First-principles data

[r2SCAN+rVV10 with HSE06 band edges] CuAu3(111)/ZrCl2(0001) Schottky contact (remark: this method failed a lab check: a barrier's change between two metals on one substrate): electron barrier height = 1.14 eV, hole barrier height = 0.228 eV
[r2SCAN+rVV10] film of V(110) on SrMg(110): work of interfacial separation = 2.23 J/m^2, minimum interfacial distance = 2.95 Å, CPD = 2.09 eV
[r2SCAN+rVV10 with HSE06 band edges] BiGaO3(001) on Ta3N5(110): valence band offset (BiGaO3 relative to Ta3N5) = -0.720 eV, conduction band offset (BiGaO3 relative to Ta3N5) = -0.0145 eV
[r2SCAN+rVV10] two-layer Nb3IrS8 slab: layer-breathing force constant per unit area (Kz) = 68.3 GPa/nm, interlayer shear stiffness = 24.4 GPa/nm, van der Waals gap (nucleus to nucleus) = 2.63 Å